Simulation summary

Crystal  Space group  Functional  Wavelength at the reflectance minimum [nm]  dip reflectance [%]
Sr<sub>6</sub>PdAu<sub>5</sub>  Cmmm, no. 65  r2SCAN  720  39
LaNi<sub>4</sub>Al<sub>6</sub>  P-6m2, no. 187  r2SCAN  440  46